formula & symmetry & system & functional & result \\
\hline
Pt$_2$Ga$_2$Al & P3m1, No. 156 & - & G0W0@r2SCAN & G0W0 quasiparticle lifetime of electrons 2 eV above the Fermi level 17.6 fs; inelastic mean free path (IMFP) of 2 eV electrons from G₀W₀ 13.1 nm; inelastic mean free path (IMFP) of 5 eV electrons from G₀W₀ 3.3 nm; G0W0 hole lifetime at 2 eV 15.1 fs; hot-hole inelastic mean free path λ$_h$ at 2 eV from one-shot GW 9.1 nm \\
Sr$_3$LaO$_4$ & Pm$\bar{3}$m, No. 221 & (210) slab & DFT (PBEsol) & specific surface energy 0.88 J/m² \\
Mg$_2$PdAgGeSb & P2$_1$/m, No. 11 & - & r2SCAN+rVV10 & color coordinate difference a* − b* 1.0 \\
CaYRh$_4$ & F$\bar{4}$3m, No. 216 & spin-orbit: if heavy & DFT (r2SCAN) & logarithmic average phonon frequency ω$_{log}$ 15.2 meV; clean-limit λ$_L$ (r2SCAN, SOC-corrected where applicable) 51 nm; clean-limit coherence length (r2SCAN, with any SOC correction) 1026 nm; electron–phonon coupling constant times mean square phonon energy (r2SCAN, including any spin–orbit correction) 116 meV² \\
Si$_2$C & P4$_2$/ncm, No. 138 & temperature: 300 & Boltzmann equation in r2SCAN & average κ$_L$ at room temperature (BTE, r2SCAN) 167.94 W/m·K; κ$_{lat}$ along the lowest-conductivity axis (T = 300 K, BTE, r²SCAN) 142.66 W/m·K; max/min LTC anisotropy at room temperature (DFT-r2SCAN + BTE) 1.27; average phonon linewidth-to-frequency ratio at room temperature from the Boltzmann transport equation with r2SCAN 0.24 %; Wigner coherence term as a fraction of the total lattice thermal conductivity at room temperature (r2SCAN, Boltzmann transport) 0.12 % \\
Ti6Ru6AsP5 & Imm2 & - & DFT (r2SCAN) & ρ$_{calc}$ 7.46 g/cm³; formation energy ΔE$_{cp}$ relative to the most competing phases 23 meV per atom; E$_{coh}$ per atom 5.80 eV/atom; DOS at E$_F$ 0.81 per eV per atom \\
Zr$_5$BC$_4$ & I4/m, No. 87 & - & phonons alone in r2SCAN, at 300 K & electronic mean free path ℓ at room temperature calculated with r²SCAN 16.6 nm \\
FeSbO3 & Pnma & (001) surface & r2SCAN+U & specific surface energy 0.20 J/m² \\